Calculated properties

Si(110):H (1 H per top Si), etch step H2O2(g) → H2O (near the surface, with no covalent bond to it) + O (on the site's own Si and its neighbour Si), with the surface's Si-Si (the named bond) parted (the first reaction of H2O2 near the Si-Si chain bond of (*Si)(*SiH)SiF2; once the site has reacted with 1 HF), supercell cross-section 1.25 nm²; transition-state theory on r2SCAN+rVV10 (remark: this method missed its lab check on barriers; another bond may react more easily); log10 of the reaction rate per free site in s⁻¹ from the gas phase at 1 Torr and 25 °C 2.5; log10 of the reaction rate per free site in s⁻¹ from the gas phase at 1 Torr and 250 °C 2.2; log10 of the reaction rate per free site in s⁻¹ from the gas phase at 1 Torr and 600 °C 2.2; decadic logarithm of the barrier-crossing rate constant in s⁻¹ from the adsorbed state at 25 °C 7.5; decadic logarithm of the barrier-crossing rate constant in s⁻¹ from the adsorbed state at 250 °C 9.2; decadic logarithm of the barrier-crossing rate constant in s⁻¹ from the adsorbed state at 600 °C 10.1
α-cristobalite SiO2(101) with 4.9 single silanols per nm², reaction O-Hf(C5H5)2Cl* + H2O → O-Hf(C5H5)2(OH)* + HCl (co-reactant's ligand exchange; following O-H* + HfCp2Cl2 → O-Hf(C5H5)2Cl* + HCl; the grafted Hf is bonded to one O of the surface), 1.63 nm² cell; transition-state theory on rev-vdW-DF2//r2SCAN+rVV10 (remark: r2SCAN+rVV10 missed its lab check on barriers; a higher saddle may lie on the way; the products lie above the transition state); log10 of the reaction rate per free site in s⁻¹ from the gas at 1 Torr and 100 °C -2.7; log10 of the reaction rate per free site in s⁻¹ from the gas at 1 Torr and 200 °C -1.8; log10 of the reaction rate per free site in s⁻¹ from the gas at 1 Torr and 300 °C -1.2; log10 of the reaction rate per free site in s⁻¹ from the gas at 1 Torr and 400 °C -0.7; log k (base 10, s⁻¹) referenced to the adsorbed state, T = 100 °C 0.3; log k (base 10, s⁻¹) referenced to the adsorbed state, T = 200 °C 2.9